Simulation summary

BiInCu₆ (space group Pmm2, orthorhombic), +3% biaxial strain parallel to (001) / LDA / DOS near E_F (about ±0.2 eV): 0.268 states/eV per atom / E(ε) − E(0): 11.79 meV atom⁻¹ / average in-plane normal stress (+ tensile, − compressive): 4.248 GPa
Ni4Ag5Sn3 (space group P3m1), at 4.5 GPa / PBEsol / DOS near E_F (about ±0.4 eV): 0.501 states/eV per atom
ordered Zn₀.₅Hg₀.₅I₂ (space group P4̄m2, tetragonal), +2.4% biaxial strain parallel to (001) / HSE06@PBE / computed band gap: 2.40 eV
ZnGeO₂ (space group Cmc2₁, orthorhombic), pressurized to 3 GPa / rev-vdW-DF2 / a-axis length: 4.261 angstrom / b: 4.683 angstrom / unit-cell edge length c: 9.255 angstrom / density ρ: 6.114 g cm⁻³ / average nearest-neighbour interatomic distance: 1.908 angstrom / shortest bond length from Ge to its first coordination sphere: 1.856 angstrom